| Crystal | Symmetry | System | Theory | Remark | Result |
|---|---|---|---|---|---|
| Cu2PuSi2 | I4/mmm | (100)-oriented surface, film thickness 5.9 Å | r²SCAN | not the ground state | magnetization M 1.13 μB per atom |
| PoBiBr | P3m1 | free-standing 2D crystal, 2L | r²SCAN+D3(BJ) | - | mean distance to the closest neighbouring atom 3.092 Å; thickness d from the bottommost to the topmost atom 10.31 Å; average interlayer distance d 6.698 Å |
| La8Pd2Se2SO3 | C2/m | - | MACE-MPA-0 (machine-learned potential) | - | enthalpy of formation -1.92 eV atom⁻¹ |
| Al6GaP4As3 | Imm2 | Si-for-P substitution (site 2 of 2), substituted fraction x = 1/8 | PBEsol | doubtful | cell spin magnetic moment 0.172 μ_B; maximum local spin moment 0.029 μ_B |
| ordered In0.75Al0.25N | Amm2 | neutral vacancy on the In sublattice (site 2 of 2), cell size N_atoms = 32 | PBEsol | - | theoretical gap between the highest occupied and lowest unoccupied levels 0.035 eV |
| Cu4Ni3Co | Cmm2 | neutral Cu-on-Co antisite defect, 32-atom supercell, referenced to the pure elements | PBEsol | - | E_f -0.42 eV |
| Ni2PdZr2 | - | (100) surface slab, around 10 Å in thickness, indices relative to the ordered structure's axes | BEEF-vdW | - | electronic DOS in a window of about ±0.2 eV centered on the Fermi energy 0.772 states/eV per atom |
| AlSb (aluminum antimonide) | - | Pb-for-Al substitution, substituted fraction x = 1/27 | AM05 | doubtful: it includes the strain energy of another functional's geometry | substitution energy 1.06 eV |
| Zn2CdS3 | Imm2 | neutral Zn-on-Cd antisite defect, 30-atom supercell, referenced to the pure elements | HSE06 | doubtful: it includes the strain energy of another functional's geometry | E_f -0.40 eV |
| AlTi2 | P-62m | (10-10)-oriented surface, film thickness 8.7 Å | r²SCAN+D3(BJ)-ATM | - | electronic DOS in a window of about ±0.2 eV centered on the Fermi energy 0.748 states/eV per atom |
| MgNi2Ga | - | (110) film, about 8 Å thick, with Sn for the outermost Ga | HSE06 | - | E_vac − EF 4.11 eV |
| Pd4Sr2Ge3Si | P-4m2 | Pt-for-Pd substitution (site 3 of 3), substituted fraction x = 1/16 | r²SCAN | - | lattice parameter a 4.370 Å; unit cell dimension c 10.20 Å; mean distance between the dopant and its 5 nearest neighbours 2.509 Å; lattice volume change on a per-atom basis -0.046 % |
| GaIn2La3 | P-3m1 | (10-10)-oriented surface, film thickness 9.4 Å | HSE06 | - | theoretical bandgap energy 0.00 eV |
| Al2ZrSi | I4/mmm | (100)-oriented surface, film thickness 7.7 Å | r²SCAN+rVV10 | - | E_vac − EF 4.44 eV |
| AgCaAsO4 | Cmcm | neutral As-on-Ag antisite defect, cell size N_atoms = 28 | HSE06 | - | mean radial shift ⟨Δr⟩ of the defect's first neighbours (negative if inward) -0.124 Å; maximum atomic displacement in the host lattice 0.167 Å |
| Cs3Te2Se2 | P-1 | (110)-oriented surface, film thickness 13.1 Å | vdW-DF3-opt1 | doubtful: it includes the strain energy of another functional's geometry | surface energy σ 0.19 J m-2 |
| RhIrHfSc | F-43m | Ni-for-Rh substitution, substituted fraction x = 1/8 | PBEsol | - | substitution energy 0.83 eV |
| ScTiSnN | P63mc | neutral Ti vacancy, 32-atom cell | PBEsol | - | electronic DOS in a window of about ±0.4 eV centered on the Fermi energy 0.419 states/eV per atom |
| AlHgCdCuSe4 | I-4 | - | B3PW91 | - | excess enthalpy over a mechanical mixture of I-4 CuHg2AlSe4 and I-4 CuCd2AlSe4 -0.047 meV/atom |
| ordered CaGa1.5Al0.5 | Cm | (010)-oriented surface, film thickness 4.5 Å | HSE06 | - | theoretical bandgap energy 0.00 eV |
| LuFe2 | P63/mmc | neutral Lu vacancy, 36-atom cell | PBEsol | - | electronic DOS in a window of about ±0.4 eV centered on the Fermi energy 1.133 states/eV per atom; DOS spin polarization near EF -9.82 %; cell spin magnetic moment 33.24 μ_B; maximum local spin moment 1.689 μ_B |
| TiIn2O3 | Pnma | (100)-oriented surface, film thickness 6.0 Å | vdW-DF-cx | - | E_vac − E_VBM 4.34 eV |
| Bi4Ag3MgSr2 | C222 | Na-for-Sr substitution, substituted fraction x = 1/6 | PBEsol | - | lattice parameter a 6.743 Å; unit-cell parameter b 6.693 Å; unit cell dimension c 12.36 Å; mean distance between the dopant and its 16 nearest neighbours 3.759 Å; lattice volume change on a per-atom basis -0.525 % |
| Ni2VTe3 | P2_1/m | neutral Te-on-Ni antisite defect (8-fold site), 24-atom supercell, referenced to the pure elements | PET-OMat-S (machine-learned potential) | doubtful: it includes the strain energy of another functional's geometry | E_f 2.12 eV |